First-principles data

Formula & Space group & System & Theory & Remark & Result \\
\hline
Ta₂MnPd₉ & #139 & +2.4% uniaxial strain along [100], other dimensions held & MACE-MPA-0 (machine-learned potential) & not the ground state & E_strained − E_unstrained 8.579 meV atom⁻¹; stress along the uniaxial loading direction (positive for tension) 7.037 GPa \\
W₂S₂SeTe & #156 & -3% biaxial strain in the (0001) plane & MACE-MPA-0+D3(BJ) (machine-learned potential) & - & E_strained − E_unstrained 25.85 meV atom⁻¹; ⟨σ∥⟩ (tension positive) -7.204 GPa \\
Cs3NbO4 & Imm2 & -0.75% biaxial strain in the (001) plane & PET-OMAD-S (machine-learned potential) & - & E_strained − E_unstrained 0.391 meV atom⁻¹; ⟨σ∥⟩ (tension positive) -0.335 GPa \\
CsZnP & #187 & -2.4% uniaxial strain along [1-100] & r2SCAN meta-GGA & - & E_strained − E_unstrained 4.765 meV atom⁻¹; stress along the uniaxial loading direction (positive for tension) -2.259 GPa \\
Hg5SSeTe3 & R3m & +1.6% biaxial strain in the (0001) plane, other dimensions held & r2SCAN meta-GGA & - & E_strained − E_unstrained 4.875 meV atom⁻¹; ⟨σ∥⟩ (tension positive) 1.479 GPa \\
wurtzite gallium arsenide & #186 & +1.5% biaxial strain in the (11-20) plane & bond-order (force field) & - & E_strained − E_unstrained 4.591 meV atom⁻¹; ⟨σ∥⟩ (tension positive) 2.127 GPa \\
Ag₂Te₂O₇ & #74 & -1.5% biaxial strain in the (001) plane & r2SCAN meta-GGA & - & E_strained − E_unstrained 4.272 meV atom⁻¹; ⟨σ∥⟩ (tension positive) -3.460 GPa \\
Ni₃CuAl₂ & #156 & +2.4% biaxial strain in the (11-20) plane, other dimensions held & MACE-MPA-0 (machine-learned potential) & - & E_strained − E_unstrained 13.94 meV atom⁻¹; ⟨σ∥⟩ (tension positive) 7.157 GPa \\
15R-zinc sulphide & - & +1.5% shear strain between [1-100] and [11-20] & Stillinger-Weber (force field) & - & E_strained − E_unstrained 0.314 meV atom⁻¹; tangential stress 0.341 GPa \\
ZnHg4Se2Te3 & I-4m2 & +0.5% biaxial strain in the (001) plane & r2SCAN meta-GGA & - & E_strained − E_unstrained 0.202 meV atom⁻¹; ⟨σ∥⟩ (tension positive) 0.211 GPa \\
stannite-type Cu₂HgGeS₄ & - & +1% uniaxial strain along [100] & r²SCAN+D3(BJ)+SOC & - & E_strained − E_unstrained 0.309 meV atom⁻¹; stress along the uniaxial loading direction (positive for tension) 0.512 GPa \\
Mg₂BeZn₂Te₅ & #119 & -1.6% uniaxial strain along [110] & PET-OMAD-S (machine-learned potential) & - & E_strained − E_unstrained 0.751 meV atom⁻¹; stress along the uniaxial loading direction (positive for tension) -0.526 GPa \\
ordered Ba₀.₂₅Sr₀.₇₅O₂ & #69 & -3% uniaxial strain along [001] & vdW-DF & - & E_strained − E_unstrained 9.390 meV atom⁻¹; stress along the uniaxial loading direction (positive for tension) -5.840 GPa \\
Sn₉Si₂C & #156 & -1.6% uniaxial strain along [1-100] & PET-MAD-S 1.6 (machine-learned potential) & - & E_strained − E_unstrained 1.251 meV atom⁻¹; stress along the uniaxial loading direction (positive for tension) -0.886 GPa \\
Ag₂GeS₃ & #36 & -2.4% uniaxial strain along [010] & r2SCAN meta-GGA & - & E_strained − E_unstrained 1.751 meV atom⁻¹; stress along the uniaxial loading direction (positive for tension) -1.012 GPa \\
ZnCd₄S₄Se & #1 & -1.5% uniaxial strain along [010] & PET-OMAD-S (machine-learned potential) & - & E_strained − E_unstrained 0.922 meV atom⁻¹; stress along the uniaxial loading direction (positive for tension) -0.793 GPa \\